DFT results

formula; symmetry; case; method; remark; result; lab value
AlGaAs2; Cm; -; SCAN; -; calculated smallest direct gap 1.196 eV; -
Cd4Pd3; C2/m, No. 12; -; PET-OMat-S (machine-learned potential); -; formation energy -0.23 eV/atom; -
GaAl5As6; Pmm2; -1% uniaxial strain along [010]; PET-OMAD-S (machine-learned potential); -; volume 22.8 Å³/atom; -
Zr4C3N; R-3m, No. 166; (0001) plane strained biaxially by -2.25%; PBEsol; -; calculated band gap 0.00 eV; -
Zn7MgS8; P3m1, No. 156; (0001) plane strained biaxially by +3%; PBE; -; electron effective mass 0.17 m_e; -
Ni2PdCo2Fe5; P4/mmm, No. 123; -1.5% uniaxial strain parallel to [001]; EAM (force field); doubtful: it relaxed to a cell whose proportions differ from the given one's by over 8%; "energy relative to the unstrained cell 0.341 meV/atom; uniaxial stress, positive in tension -0.650 GPa"; -
Al7Cu3Co2Ru2; P4mm, No. 99; under 6 GPa; PBE; -; magnetic moment 0.02 μB/atom; -
ReNbS4; -; two-dimensional crystal, ε_biax = +1.2% in plane; HSE06@PBE; -; calculated band gap 1.66 eV; -
rock salt BP; -; -; PBEsol; -; "density 3.507 g/cm³; mean distance to the nearest neighbour 2.147 Å; lattice constant a 4.293 Å; shortest distance from B to another atom 2.147 Å"; BP (sphalerite, F-43m): density = 2.9 g/cm³ (low-temperature form)
BiCs2SbO4; C2, No. 5; C2 ordering, 33% unlike pairs; MACE-MPA-0+D3(BJ) (machine-learned potential); -; "shear modulus (Hill average) 12.17 GPa; Young's modulus (Hill average) 31.27 GPa; highest zone-centre vibration of the computed cell 583.5 cm⁻¹; energy relative to the C2 order with 100% unlike pairs -3.222 meV/atom; Poisson's ratio (Hill average) 0.284; longitudinal speed of sound in a polycrystal 2.646 km/s"; -
In3AlGa2S3Se3; Cm; -; PET-MAD-S 1.6+D3(BJ) (machine-learned potential); -; "shear modulus (Hill average) 19.11 GPa; Young's modulus (Hill average) 48.06 GPa; Poisson's ratio (Hill average) 0.258"; -
NiCoFe4; Pm, No. 6; -; PBEsol; -; "lattice constant a 2.429 Å; lattice constant b 3.978 Å; lattice constant c 6.872 Å; density 8.530 g/cm³; mean distance to the nearest neighbour 2.419 Å; β of the conventional cell 90.25 °"; -
Ni3IrGe2Si2; Pm, No. 6; (001) plane strained biaxially by +2%; PBE; -; "density of states within about 0.2 eV of the Fermi level 0.320 states/eV per atom; energy relative to the unstrained cell 8.141 meV/atom; mean in-plane stress, positive in tension 4.481 GPa"; -
KLaSn2S6; P4/mmm; -; revPBE; doubtful: it includes the strain energy of another functional's geometry; formation energy -0.76 eV/atom; -
Cd4S3Se; Amm2, No. 38; +3% uniaxial strain parallel to [010]; AM05; -; "energy relative to the unstrained cell 3.288 meV/atom; uniaxial stress, positive in tension 1.359 GPa"; -
AuB3P3; Pm, No. 6; -; PBE; -; "lattice constant a 5.653 Å; lattice constant b 4.156 Å; lattice constant c 5.688 Å; density 4.612 g/cm³; mean distance to the nearest neighbour 1.854 Å; β of the conventional cell 119.7 °"; -
Pb6S5Se; C2/m, No. 12; (001) plane strained biaxially by -1.5%; PET-OMat-S (machine-learned potential); -; volume 27.1 Å³/atom; -
SrPbO2; Pma2; -; PBEsol; -; "density 7.807 g/cm³; mean distance to the nearest neighbour 2.340 Å; lattice constant a 5.062 Å; lattice constant b 5.327 Å; lattice constant c 5.156 Å; mean distance from the Sr site to its 6 nearest neighbours 2.606 Å"; -
Zr3HfO8; P-42m, No. 111; (110) plane strained biaxially by -2%; PBEsol; -; "mean electronic relative permittivity 5.542; long-wavelength refractive index (mean over directions) 2.354"; -
Be2AsI; P3m1, No. 156; -; LDA; -; volume 20.7 Å³/atom; -
In3P2As; P3m1, No. 156; -; GFN1-xTB (tight binding); -; bulk modulus 62 GPa; -
KYOS; Pmm2; -; SevenNet-0+D3(BJ) (machine-learned potential); -; formation energy -2.18 eV/atom; -
B2NP; P-4m2, No. 115; -; LDA; -; bulk modulus 242 GPa; -
AlInScN3; P3m1, No. 156; (0001) plane strained biaxially by -1%; PBEsol; -; strain normal to the (0001) plane 0.452 %; -